First-principles data

According to r2SCAN+D3(BJ)-ATM, neutral As on the Zn site (As_Zn) in FrZnAs in P63/mmc (supercell of 24 atoms) (remark: doubtful: the moment doesn't fit the electron count, so bands are partly filled on this k-mesh) has a net spin magnetic moment per cell of 0.556 Bohr magnetons and a maximum spin magnetic moment on a single atom of 0.079 Bohr magnetons.
At the HSE06 level, Ca2AlCrF10 in P-1 shows a V/N of 13.8 A^3/atom.
At the WC level, the HfGeO4(1 0 0) surface in P-421m (t_film = 9.2 Å) shows an EA of 4.26 eV.
At the PBEsol level, the Ti2V2CN3(11-20) surface in R-3m (t_film = 7.4 Å) shows a work function φ of 3.69 eV.
At the r2SCAN level, a substitutional Ti impurity at the Ta site (Ti_Ta) in TaNi9Sb2 in P4/mmm (site fraction 1/4) shows a lattice constant a of 3.669 Å, a cell length c of 11.01 Å, an average nearest-neighbor distance at the 12-coordinate dopant site of 2.548 Å and a volumetric strain based on volume per atom of -0.479 %.
According to HSE06, a substitutional Pd impurity at the Pt site (Pd_Pt) in TiPtCu4 in F-43m (25% Pd doping) has a DOS within ~0.4 eV of E_F of 0.328 states/eV per atom.
At the r2SCAN+SOC level, the SrMgAu5(1 0 0) surface in I-4m2 (t_film = 10.7 Å) shows a work function φ of 4.41 eV.
According to SevenNet-l3i5 (machine-learned potential), a substitutional F impurity at the C site (F_C) in Zr2C in C2/m (site fraction 1/12) has a substitution energy of -1.41 eV.
At the HSE06 level, a substitutional Bi impurity at the Hg site (Bi_Hg) in Mg2CdHgSe4 in I-42m (site fraction 1/4) shows a substitution energy of 1.92 eV.
According to vdW-DF2, Hf6Zn4InPb in I4/mmm has a DOS within ~0.4 eV of E_F of 0.849 states/eV per atom and a mixing energy relative to Hf3Zn2In and Hf3Zn2Pb in the P4/mmm structure of 1.433 meV atom⁻¹.
At the PBEsol level, a film, in (110) orientation, of CoGaGe (slab thickness of about 10 Å, surface indexed in the ordered cell) shows a work function φ of 4.72 eV.
At the PET-MAD-S 1.6 (machine-learned potential) level, the (11-20) surface of Ag3Al4 in R-3m (4.4 Å film) (remark: doubtful: the cells may differ in a second way, such as a distortion that only some of them made, so their differences needn't come from the stated change) shows a surface energy per unit area of 1.05 J m⁻².
According to HSE06, a substitutional Rh impurity at the Mg site (Rh_Mg) in wurtzite MgTe (site fraction 1/18) has a substitution energy of 2.70 eV.
At the HSE06 level, the (100) surface of AlSb in P42/mnm (11.2 Å film) (remark: doubtful: it includes the strain energy of another functional's geometry) shows a surface energy per unit area of 0.44 J m⁻².
According to PBEsol, the LaTiPt2Zn(1 0 0) surface in I-4m2 (t_film = 6.0 Å) has a work function φ of 3.69 eV.
According to PBEsol, NaRhSe2 in R3m (remark: doubtful) has a relative permittivity ε_r (electronic contribution, averaged over directions) of 15.59 and an orientationally averaged refractive index in the long-wavelength limit of 3.949.